DFT results

Within DD-PBE0 on HSE06 geometries, a defect pair of boron on a lattice site and gold on a lattice site in c-silicon (charge +1, spin 1/2, about C3v symmetry, nucleus: Si with 1 B at 2.06 Å and 3 Si at 2.38 to 2.39 Å, 2.06 Å from the atom with the most spin, mean of 3 alike) (remark: sensitive to the k-mesh; rough, as it's sensitive to the k-mesh; the isotropic part lacks core polarization) is found to have a ²⁹Si a$_{iso}$ of 11.1 MHz and an axial spin-dipolar term b of the ²⁹Si A-tensor (A∥ = a$_{iso}$ + 2b) of -1.01 MHz.